Computed values

Q: What does DFT-PBEsol give for Ti₃Nb₂CN₄ (space group R3m) (-2% uniaxial strain along [0001])?
A: The cell volume per atom is 9.8 Å³ per atom.

Q: What does PBE0@PBE give for LaBiGa2O6 (space group P4/mmm)?
A: The theoretical Eg is 4.61 eV.

Q: What does DFT-PBE give for HfO2 (space group Pca21) (+1.5% shear strain between [100] and [010])?
A: The directional harmonic mean hole mass ⟨1/mh*⟩⁻¹ is 1.957 m0.

Q: What does DFT-PBEsol give for RbInBr₄ (space group P2₁/c) (remark: without LO-TO splitting)?
A: The highest phonon wavenumber at q = 0 (without LO–TO splitting) is 221 cm⁻¹.

Q: What does DFT-PBEsol give for Hf5GaSn3 (space group P63/mcm)?
A: The cell volume per atom is 20.2 Å³ per atom.

Q: What does DFT-PBE give for AgAu₃Cu₂Sn₂ (space group Pm) (+3% biaxial strain in the (001) plane)?
A: The distance from Ag to its farthest first-shell neighbor is 3.035 Å and the out-of-plane strain ε⊥ for the (001) orientation is -4.789 %.

Task: estimate the DFT (LDA) result for TiSi3C4 (space group P3m1) (-3% uniaxial strain along [11-20]).
Answer: me* 0.45 m0

Task: estimate the PET-MAD-S 1.6 (machine-learned potential) result for BaFe₂S₃ (space group Cmcm) (+1.5% uniaxial strain along [100], other dimensions held).
Answer: strain energy per atom 1.158 meV per atom and uniaxial stress (tension positive) 1.233 GPa

Q: What does HSE06@PBE give for ordered MgS₀.₅Se₀.₅ (space group P3m1) (at 6 GPa)?
A: The theoretical smallest valence-to-conduction band gap at the same k-point is 4.157 eV.

Q: What does DFT-PBE give for LiPbTiH6 (space group P4/nmm)?
A: The net spin moment is 0.10 Bohr magnetons per atom.

Task: estimate the GFN1-xTB (tight binding) result for ordered InP₀.₅As₀.₅ (space group P4̄m2) (+4.5% uniaxial strain along [001]).
Answer: cell volume per atom 27.5 Å³ per atom

Q: What does PET-OMat-S (machine-learned potential) give for SrCu₂O₃ (space group Cmmm) (at 4.5 GPa) (remark: without LO-TO splitting)?
A: The highest phonon wavenumber at q = 0 (without LO–TO splitting) is 594 cm⁻¹.